Simulation summary

Crystal & Case & Theory & Remark & Result \\
\hline
amorphous In-Ga-Zn oxide (In:Ga:Zn = 2:1:2) & O atom (bonded to 3 In and 1 Ga at 1.85 to 2.44 Å), defect-free, quenched sample 7 & HSE06 on r2SCAN geometries & such values missed their lab check; a learned potential made the glass & ¹⁷O QCC (C_Q) 3.91 MHz \\
amidinate ligand transfer to the Co(0001) surface (CoO(Me-amd)* → CoO* + Me-amd*) & Me-amd: N,N'-dimethylacetamidinate & harmonic transition-state theory on RPBE//rev-vdW-DF2 & the saddle has no imaginary mode on a rigid slab & log10 kf(200 °C) in s⁻¹ 2.0; log10 kf(300 °C) in s⁻¹ 3.8; log10 kf(400 °C) in s⁻¹ 5.1; log10 kb (s⁻¹ per site, unit coverages) at 300 °C 6.0 \\
reaction Ni(CH2CHCH2)(Cp)* → Ni(cyclo[CCHCHCHCH])(CH2CHCH2)* + H* on Al/Ni-terminated NiAl(110) precovered with 12.8 Al per nm² & cell cross-section 0.94 nm^2 & optB88-vdW//rev-vdW-DF2 & the same calculation in rev-vdW-DF2 missed its lab check on clean surfaces' barriers; the surface itself rearranges; a lower path, on which other bonds change too, may exist; it binds differently on the clean surface & coverage-induced shift of the transition-state energy from its clean-surface value, both relative to the gas phase -0.03 eV \\
4H-polytype SiC(0001) with every topmost Si atom bearing one OH & ordered monolayer of the silanetriol C2H8O3Si (O-H* + R-Si(OH)3 → O-Si(OH)2R* + H2O, R = ethyl), packing density 4.88 molecules/nm², 2 per supercell & optB88-vdW on rev-vdW-DF2 geometries & not checked against measurements; on the hexagonally stacked one of this polytype's two terraces; the silanes aren't cross-linked & energy change per molecule on reaction of the gas with the uncoated surface (negative if energy is released) -0.16 eV \\
Al2O3/Si(001) stack & O atom (bonded to 3 Al at 1.73 to 2.03 Å; 3.3 Å from the defect's centre; 2.5 Å into the amorphous Al2O3 from the interface) at a Si dangling bond (backed by two Si and one O) (charge -1; 0.6 Å into the Si from the interface) in a stack & HSE06 ΔSCF & atoms' shifts narrowly missed their lab check; one small model of the interface & O 1s core-level shift relative to the same atom in the defect-free structure -0.37 eV \\
clean, distorted cubic TaN(100) surface & C atom (in C3H9Si; bonded to 3 H and Si; one of 3 alike) of reacted SiMe3(OMe) (split into C3H9Si (on N) and CH3O (on Ta)), adsorbed at a surface density of 0.65 × 10¹⁴ per cm² & r2SCAN ΔSCF on r2SCAN+rVV10 geometries & not checked against measurements; the thin slab distorts; the surface is metastable, as it has a lower form; the slab is probably too thin, so it may be 0.4 eV off; other products may be lower & core-level C 1s binding-energy shift (relative to C bonded to 3 H and Si in gaseous SiMe3(OMe), after adding the adsorbate-free surface's work function) -1.40 eV; initial-state part of the C 1s shift (relative to C bonded to 3 H and Si in gaseous SiMe3(OMe), after adding the adsorbate-free surface's work function) 0.63 eV; final-state (screening) part of the C 1s shift (relative to C bonded to 3 H and Si in gaseous SiMe3(OMe), after adding the adsorbate-free surface's work function) -2.03 eV \\
Si dangling bond, Si_3 backbonds, near the SiO2/Si0.75Ge0.25(001) interface with Si0.75Ge0.25 pseudomorphic to Si & 0.8 Å into the Si0.75Ge0.25 from interface 2, total charge +1, reaction: Si-H → H in one of that atom's back bonds & r²SCAN & one path at one site in one model; the products have a lower arrangement; only H's modes are counted; the same calculation in HSE06 missed its lab check & ZPE correction to the forward barrier (H) -0.055 eV; ΔE_ZPE‡ (forward, D) -0.039 eV; zero-point energy correction to the reverse barrier for hydrogen -0.021 eV; zero-point shift of the backward barrier, ²H -0.015 eV; reaction-energy shift from zero-point motion for ¹H -0.033 eV; zero-point vibrational energy (ZPVE) correction to the energy of reaction, deuterium case -0.024 eV \\
amorphous Nb2O5 network & reaction Nb-O + H2S → Nb-SH + H-O of one molecule with one Nb-O bond, breaking one 2.01 Å bond, chosen for its low saddle-point energy, between an attacked Nb with 5 O ligands and a leaving O linking 2 Nb at an angle of 151° & r2SCAN+rVV10 & this method missed its lab check on reaction energies; a learned potential made the glass; other bonds change too; the search is unsure in glasses with a metal; the attacked bond doesn't fully break & reaction Gibbs energy at 25 °C and 1 bar partial pressure of each gas 0.13 eV; reaction Gibbs energy at 400 °C and 1 bar partial pressure of each gas 0.79 eV; reaction Gibbs energy at 900 °C and 1 bar partial pressure of each gas 1.63 eV \\